Simulation summary

Sn$_3$Pt$_2$S$_{10}$ (C2/m, No. 12), atomically thin sheet, 1 monolayer
functional: HSE06+D3(BJ)
IP: 7.02 eV

CsClF$_2$ (Pnnm, No. 58)
functional: HSE
volume: 28.1 Å^3/atom

CdP2 (Pna21), Al substituting for Cd, 1 in 8
functional: r²SCAN
substitutional energy: 0.50 eV

WPt$_2$Ge$_3$ (Pmc2$_1$, No. 26), neutral Pt-on-Ge antisite (next to 2 Pt and 4 W), 24-atom simulation cell
functional: r²SCAN
mean radial displacement of the defect's first coordination shell (positive outward): 0.094 Å
maximum host-atom displacement Δr$_{max}$: 0.222 Å